DFT results

With transition-state theory on r2SCAN+rVV10 (no better than guessing on published processes), we obtain for the initial uptake of (2,4-dimethylpentadienyl)(ethylcyclopentadienyl)ruthenium after the inhibitor bis(dimethylamino)dimethylsilane (100 Pa; a layer with a one-molecule gap in each cell wherever it stays, which leaves SiOCH with none) on bare Cu(111) against SiOCH (modelled by methylated amorphous SiO2 with 2.8 Si-CH3 and 1.4 OH per nm²) (partial pressure of the precursor: 10 Pa) (remark: this method missed its lab check on sticking probabilities; first steps on ideal surfaces, not a film's selectivity; one patch of a glass that a learned potential made; the limits are for a further step that takes 1 s or no time; the slab may have a lower form; this approach missed its lab check on selectivity; uptake on Cu(111) may be too high; uptake on SiOCH may be too low) a lower bound on log10 of the ratio of uptake rates, Cu(111) to SiOCH, at 150 °C of 8.6 and an upper limit of log10 of the uptake rate on Cu(111) over that on SiOCH at 150 °C of 10.1.